{"formula": "clean InAs(001)-β2(2×4)", "case": "reaction GaCl3(g) → GaCl2* + Cl* (dissociative adsorption; GaCl2 goes to the As atom and Cl to the In atom) at a threefold atom at the trench's edge and the dimer atom that it bears (bare In and bare As), 2.96 nm² cell", "xc": "r2SCAN+rVV10", "length of the new Ga-As bond in the product [Å]": 2.50, "length of the new Cl-In bond in the product [Å]": 2.39}